vdW-DF-cx predicts that a sheet of HfVTe4 [P2/m] (1 layer) has a magnetic moment per atom of 0.24 μB/atom.
r²SCAN+D3(BJ) predicts that a neutral tellurium antisite on the platinum site (next to 2 S and 4 Se) in Pt3TeSSe4 [#8] (27-atom cell) has a N(E) within ~0.4 eV of EF of 0.248 states/eV per atom.
PBE predicts that a substitutional phosphorus impurity at the selenium site (next to 3 Sb) in a sheet of InSbSe3 (16.7% P) (remark: doubtful) has a vacuum work function of 5.91 eV.
r2SCAN gives a 2D sheet of ordered In0.5Al0.5Se0.5Te0.5 [#156] (2 layers) (remark: doubtful) a valence band maximum below the vacuum level of 4.78 eV.
r2SCAN predicts that a substitutional aluminum impurity at the germanium site in Heusler Pd2LiGe (25% Al) has an a of 6.017 Å, an average distance from the dopant site to its 8 nearest neighbors of 2.602 Å and a relative variation of the volume per atom of -0.526 %.
r2SCAN predicts that the (0001) surface of Nb3S4 [P63/m] (6.7 Å film) has a N(E) within ~0.2 eV of EF of 0.479 states/eV per atom.
PBEsol predicts that the (100) surface of Zn5SeTe4 [I-4] (9.5 Å film) has a valence band maximum below the vacuum level of 5.25 eV.
r2SCAN predicts that the layered hexagonal AlN (10-10) surface (17.2 Å film) has a γ_surf of 2.09 J/m2.